DFT results

According to DFT-r2SCAN, K2HgCl4·H2O(010) in Pbam (outermost layer KCl2, subsurface K) has a calculated surface band gap of 3.12 eV.

At the DFT-HSE06 level, aluminum fluoride(110) in Cmcm (outermost layer a half-occupied layer of Al2F2, subsurface 4 F, from the bulk band edges) shows an electron affinity χ of 2.65 eV.

At the r2SCAN+rVV10 level, NaDySe2(10-11) in R-3m (outermost layer a half-occupied layer of Na, subsurface Se) shows a surface formation energy of 0.80 J/m².

At the DFT-HSE06 level, a Zn atom occupying a Ga lattice site (Zn_{Ga}) in inverse spinel magnesium gallate in P4122 (crystallographic site 4c, frac. coords. [0.25, 0.25, 0.38]) (remark: further charges may be stable) shows an ε(0/−1) − Ev of 0.80 eV and an Ec − ε(0/−1) of 3.95 eV.

According to r2SCAN with HSE06 band edges, Y on Cu's site in YCuOSe in P4/nmm has an ε(−1/−2) − Ev of 2.12 eV, an Ec − ε(−1/−2) of 0.31 eV, an ε(−2/−3) − Ev of 2.40 eV and an Ec − ε(−2/−3) of 0.03 eV.

At the DFT-r2SCAN level, SrAg2V4O12(111) in P4/nbm (outermost layer 2 O (out of 3 O), subsurface a half-occupied layer of Ag, 2 O, O (out of 3 O) and 4 V) shows a surface formation energy of 0.50 J/m².

At the r2SCAN+rVV10 with HSE06 band edges level, Al on Ge's site in Cs2GeCl6 in Fm-3m (in the growth that favours it most) shows a defect formation energy at the valence band maximum (q = +1) of 0.82 eV, a defect formation energy at the valence band maximum (q = 0) of 0.88 eV and a defect formation energy at the valence band maximum (q = -1) of 2.90 eV.

At the DFT-r2SCAN level, a single indium impurity atom in HfMn6Sn6 in P6/mmm (remark: it replaces Sn) shows a solution enthalpy at the solid solubility limit of -0.06 eV and a relaxation volume ΔV_rel of 2.8 Å³ per solute atom.

According to DFT-r2SCAN, anatase titanium dioxide(101) (outermost layer O, subsurface Ti, from the bulk band edges) has an electron affinity χ of 5.06 eV. In experiments on TiO2 (anatase, I41/amd), the electron affinity is 4.2 eV.

At the r2SCAN+rVV10 level, Ba5Hf4S13(100) in I4/mmm (outermost layer Ba5Hf4S13, subsurface Ba5Hf4S13, from the bulk band edges) shows an E_vac − E_VBM of 5.01 eV.

According to DFT-r2SCAN, a F atom occupying an O lattice site adjacent to a N atom occupying an O lattice site (F_{O}–N_{O}) in hafnium silicate in I41/amd (remark: the host may rearrange around F_O–N_O(-2)) has a metastable ε(−1/−2) − Ev of 4.33 eV.

According to DFT-r2SCAN, MnV4Se8(100) in F-43m (outermost layer 2 Se, subsurface 2 Se and 2 V, from the bulk band edges) has an E_vac − E_VBM of 5.53 eV.

According to r2SCAN+rVV10 with HSE06 band edges, a Cd monovacancy (V_{Cd}) in Cd2ZnTe2Se in Cmc21 (remark: further charges may be stable) has a number of unpaired electrons (q = +2) of 0.00, a number of unpaired electrons (q = 0) of 0.00, a number of unpaired electrons (q = -1) of 1 and a number of unpaired electrons (q = -2) of 0.00.

According to DFT-HSE06, a Cu atom occupying a Zn lattice site adjacent to a Ga atom occupying a Zn lattice site (Cu_{Zn}–Ga_{Zn}) in wurtzite zinc oxide has an ε(+1/0) − Ev of 2.29 eV and an Ec − ε(+1/0) of 0.24 eV.

At the DFT-r2SCAN level, a neutral V vacancy in VRhAs in Pnma (V-rich) shows a formation energy of the unrelaxed defect of 1.44 eV.

At the r2SCAN+U level, γ-nickel orthosilicate(111) (outermost layer a half-occupied layer of Ni, subsurface 4 O, from the bulk band edges) shows an electron affinity χ of 0.94 eV.

At the DFT-r2SCAN level, Ge(SeO3)2 in P21/c shows a Se–O nearest-neighbor distance of 1.71 Å and a Ge–O nearest-neighbor distance of 1.88 Å.

At the DFT-r2SCAN level, a neutral Ba monovacancy (V_{Ba}) in Ba3Ca2Si2N6 in C2/c (at (0.06, 0.24, 0.99), Wyckoff 8f, μ_Ba at the Ba-rich limit) shows a formation energy of 4.53 eV.

At the DFT-HSE06 level, the (001) surface of Na3In(PO4)2 in C2/m (ending in half a plane of Na over O, from the bulk band edges) shows an electron affinity χ of 1.24 eV.

According to r2SCAN with HSE06 band edges, an Al monovacancy (V_{Al}) in CaAl2SiO6 in Cc (site at 0.01 0.41 0.52, multiplicity 4, Wyckoff letter a) has a zero-phonon line (ZPL) for electron capture at q = -2 of 3.17 eV, an E_rel (e⁻ capture at q = -2) of 1.21 eV, an average phonon energy for electron capture in charge state -2 of 72 meV, a lower bound to the Huang-Rhys S factor for electron capture at a centre in charge state -2 of 16.7, a classical barrier for nonradiative electron capture in the -2 charge state of 0.79 eV and a PL band maximum ħω_max for radiative capture of a CBM electron in charge state -2 of 1.96 eV.

According to DFT-HSE06, the (100) surface of Zn4P6ON12 in I-43m (ending in half a plane of P over 2 Zn, from the bulk band edges) has an electron affinity χ of 2.68 eV.

At the DFT-r2SCAN level, a substitutionally disordered alloy of Pt3Ge0.5Al0.5 in I4/mcm shows a cell volume per atom of 15.0 Å³/atom.

According to DFT-r2SCAN, a single arsenic impurity atom in Ta4AlC3 MAX phase (remark: it replaces Al; with a chemical potential of -0.16 eV for the replaced atom) has an enthalpy of solution from the pure element of 0.94 eV.

According to r2SCAN with HSE06 band edges, a S monovacancy (V_{S}) in Cu2B2SeS3 in C2 (4c site (0.25, 0.77, 0.31), most favorable growth conditions for this defect) (remark: further charges may be stable) has a defect formation energy at the valence band maximum (q = +2) of 1.43 eV, a defect formation energy at the valence band maximum (q = +1) of 2.37 eV, a defect formation energy at the valence band maximum (q = 0) of 2.34 eV, a defect formation energy at the valence band maximum (q = -1) of 3.93 eV and a defect formation energy at the valence band maximum (q = -2) of 5.87 eV.